DFT results

Q: What does HSE06 ΔSCF on r2SCAN+rVV10 geometries give for a Cl atom (in Cl3H2HfO3Zr; bonded to Zr; accepting an H bond from O; one of 3 alike) of the adsorbed product of the step Hf-O-H* + ZrCl4 → Hf-O-ZrCl3* + HCl (earlier: HfCl4 binds at O-H and loses Cl as HCl, then H2O replaces the grafted group's Cl with OH, releasing HCl (three times)) on hydroxylated α-cristobalite SiO$_2$(101) (single silanols, 4.9 OH/nm²) (surface concentration Γ = 0.61 nm⁻²) (remark: its lab check passed, but had no case like this; the product may have lower forms)?
A: The Cl 2p3/2 core-level binding energy (CLBE, from the surface's pre-adsorption vacuum level, aligned to one measured peak) is 204.61 eV.

Q: What does HSE06 on r2SCAN geometries give for a Zn atom (bonded to 4 O at 1.89 to 2.08 Å) in low-density non-crystalline InGaZnO$_4$ (mass density 5.53 g/cm³) (no defects, quench #7) (remark: such values missed their lab check; a learned potential made the glass)?
A: The electric quadrupole interaction constant C_Q(⁶⁷Zn) is 22.2 MHz.